[PBEsol on r2SCAN geometries] ZrSi2 [Cmcm], Sn on Si's site, the lowest of the inequivalent sites, rich limits set by the pure elements or spontaneous vacancies, ignoring other compounds (remark: not checked against measurements): solution energy of Sn under Zr-rich conditions, relative to bulk Sn = -0.42 eV, solution energy of Sn under Si-rich conditions, relative to bulk Sn = 0.72 eV
[r2SCAN+rVV10] ClF3/bixbyite-Y2O3(111) (clean surface), coverage 0.52 per nm², reacted: split into F2Cl (on Y) and F (on Y), 1 Cl-F bond opened (remark: not checked against measurements; the gap nearly closes, so it's sensitive to the cell and method): reactive adsorption energy from the gas (negative if exothermic) = -4.78 eV
[r2SCAN on r2SCAN+rVV10 geometries] clean α-Al2O3(0001) slab, O atom (bonded to C; one of 3 alike) of intact adsorbed dicobalt hexacarbonyl tert-butylacetylene, adsorbed at an areal density of 0.73/nm² (remark: a bond of the surface opens; less sure, as electrons probably drifted into a level that the hole pulls down): Bader charge on core-ionised O, counting the hole's positive charge = -0.68 e, gain in QTAIM electron population of the adsorbate due to the core hole (exaggerates the charge transfer) = 0.18
[r2SCAN-D4/SMD//B3LYP-D4] the aqueous cleavage of the Si-Si bond of SiH(OSiH3)2-SiH3 (a cluster model of silicon's native oxide) by OH⁻ with N(CH3)4⁺, 3 further explicit waters, etchant at 1 mol/L, its parts already together, associative path (remark: this method missed its lab check): activation free energy at 25 °C (largest rise from the reactants or any earlier minimum) = 27.8 kJ mol⁻¹, log10 of the per-bond transition state theory rate in s⁻¹ at 25 °C with 1 M preformed etchant complex = 7.9
[r2SCAN+rVV10] clean AlN(11-20) surface, reaction CBr4(g) → CBr3* + Br* (dissociative adsorption; CBr3 goes to the N atom and Br to the Al atom) at two bonded surface atoms (bare Al and bare N), computational cell spanning 1.07 nm^2 (remark: charges from the smooth valence density): total Bader charge of the atoms that came from the gas (after the step, with any gaseous product gone) = -0.68 e
[DFT-PBEsol] Ga-La co-doped wurtzite AlN with 8.33% Ga and 8.33% La on the cation sites, stress-free, one Al40Ga4La4N48 SQS, homogeneous ferroelectric reversal along the path through the layered-hexagonal nonpolar reference (remark: the same calculation in r2SCAN+rVV10 missed its lab check; real films switch at far lower fields): forward intrinsic coercive field (maximum-slope estimate from the switching path) = 30.0 MV/cm, homogeneous-switching coercive field from the path's steepest slope, backward = 29.3 MV/cm
[DFT-r2SCAN] Ti5Si3 (pentatitanium trisilicide) [P63/mcm, no. 193], bound B–vacancy pair, with the vacancy on the Si site,, B in 9-fold Ti coordination: energy quantum of the softest of the three localised boron vibrations with the host held fixed = 42 meV, intermediate ħω of the three localized B modes in a rigid host lattice = 46 meV, highest of the three localised-mode energies of boron (frozen host) = 52 meV
[harmonic transition-state theory on rev-vdW-DF2] C2H4* + O* → CH2CH* + OH* on Ir(100) (remark: this method missed its lab check on barriers): common logarithm of the rate constant of the forward reaction in s⁻¹ per site, at 200 °C and unit coverages = 3.7, common logarithm of the rate constant of the forward reaction in s⁻¹ per site, at 300 °C and unit coverages = 5.2, common logarithm of the rate constant of the forward reaction in s⁻¹ per site, at 400 °C and unit coverages = 6.3, log10 k_b (s⁻¹ per site, unit coverages) at 300 °C = 1.2
[RPBE on rescaled rev-vdW-DF2 geometries] B migration toward the Al/Rh-terminated (110) face of RhAl from just beneath it, from the preferred subsurface site in the top 2.15 Å to the preferred adsorption site, at 1.3 B atoms per nm² (remark: not checked against measurements; run without spin, though it may be magnetic): energy barrier for the entire pathway, neglecting zero-point vibrational energy = 0.06 eV
[optB88-vdW//rev-vdW-DF2] the reaction SiCl4* → SiCl3* + Cl* on Si-terminated tetragonal WSi2(112) precovered with 12.1 O per nm², 1.24 nm² cell (remark: the same calculation in rev-vdW-DF2 missed its lab check on clean surfaces' barriers; the surface itself rearranges; the barrier may be too high, as the path starts above the reactants' lowest state; the layer rearranges into a higher form than its reference, and a lower one may exist; may include a further rebuilding of the surface; the barrier may be too low, as DFT didn't follow the whole path): intrinsic activation energy of the surface step, from the adsorbed reactant = 1.97 eV
[r2SCAN+rVV10] amorphous SiO2 with 4.1 F per nm², etch step (*O)SiF3 + H(g) → *OH + SiF3(g) (H• breaking the last Si-O back bond, from the O side; once the site has reacted with 1 HF), at a site with one Si that starts bonded to F at 1.56, F at 1.57, F at 1.57 and O at 1.61 Å, whose 1.61 Å bond breaks, 1.45 nm² cell (remark: not checked against measurements; one patch of a glass that a learned potential made; one site of one small amorphous model; the surface is metastable, as it has a lower form): adsorption energy ΔE_ads of the unreacted species (more negative = more strongly bound) = -0.05 eV, ΣE(isolated products) − ΣE(isolated reactants) = 0.76 eV
[DFT-r2SCAN] amorphous Ga-Zn mixed oxide with a molar Ga-to-Zn ratio of 1:1, Ga atom (neighbours O at 1.82, 1.82 and 1.87 Å; H at 1.66 Å; nearest metal Ga at 3.05 Å; 1.66 Å from the defect) at an O vacancy holding one H (charge +1; as H on metal; the missing O was bonded to 2 Ga and 1 Zn; nearest metals Ga at 1.8 Å, Zn at 2.0 Å, Ga at 2.8 Å, Ga at 3.5 Å and Ga at 3.6 Å) (remark: not checked against measurements; a learned potential made the glass; without the cell's charged background, about 0.2 eV higher per unit of positive charge; with the core hole its sign may differ): Ga 1s BE shift (initial state only) vs. mean Ga BE of the defect-free film = 0.61 eV, Ga 1s binding energy shift in the initial-state approximation, relative to the same atom without the defect = 0.56 eV